With r²SCAN, we obtain for a stack of amorphous Al2O3 between TaN(001) electrodes (remark: one small model of the interface) an areal Bader electron transfer to the metal gate (positive = gate gains electrons) of -0.40 per nm².